Simulation summary

* SrRuCuO5 (C2/c): optPBE-vdW density of electronic states g(E) within roughly 0.4 eV on either side of the Fermi level 0.675 states/eV per atom
* In3GaP2Sb2 (Pm), neutral P vacancy (next to 2 Ga and 2 In), 32-atom cell: PBEsol density of electronic states g(E) within roughly 0.4 eV on either side of the Fermi level 0.220 states/eV per atom
* Rh5In6 (Immm): SCAN density of electronic states g(E) within roughly 0.4 eV on either side of the Fermi level 0.391 states/eV per atom
* TiAl2 (Cmmm), Mn substituting for Ti, 1 in 12: r2SCAN density of electronic states g(E) within roughly 0.4 eV on either side of the Fermi level 0.449 states/eV per atom, spin polarisation of the electronic states near the Fermi level 0.03 %, net spin magnetization integrated over the cell 3.063 μ_B, largest local spin magnetic moment μ_spin 3.377 μ_B